First-principles data

1. trigonal InGa5PSb5 [P3m1]: r²SCAN a-axis lattice constant 4.311 Å, c-axis lattice parameter 21.17 Å
2. monoclinic Mn2GeBr6 [C2/m], two-dimensional structure, 2L: LDA+U largest local magnetic moment (spin contribution) 4.593 μ_B
3. cubic Mn4Rh8Al3Si [Pm-3m]: PBEsol theoretical density 9.084 g cm⁻³, mean nearest-neighbour distance 2.559 Å, a-axis lattice constant 5.949 Å, avg. distance from Al to its 8 NNs 2.588 Å, avg. distance from Si to its 8 NNs 2.541 Å
4. cubic ordered TaPtAl0.75In0.25 [P-43m]: r²SCAN electron effective mass m* 0.20 m0
5. orthorhombic Nb2RuPd5 [Pbam], neutral Ru(Nb) center, supercell of 32 atoms: HSE06 average DOS within approximately ±0.4 eV of the Fermi level 0.389 states/eV per atom
6. Ba2MgS2I2 [I4/mmm]: PBEsol computed largest spacing between adjacent energy levels near the Fermi level 2.286 eV, computed electronic gap between occupied and empty levels 2.286 eV
7. Ca2SnO4 [Pbam], B substituting for Sn, 1 in 4: r2SCAN+D3(BJ) (remark: doubtful: it includes the strain energy of another functional's geometry) energy of substitution 1.72 eV
8. orthorhombic AuHS [Aem2], two-dimensional structure, 3L: HSE06+D3 computed energy gap 2.95 eV